Crystal, Space group, System, Functional, Surface energy σ [J/m²]
hexagonal HfZrN2(11-20) surface, "P-6m2, No. 187", 7.9 Å film, MACE-MPA-0 (machine-learned potential), 2.18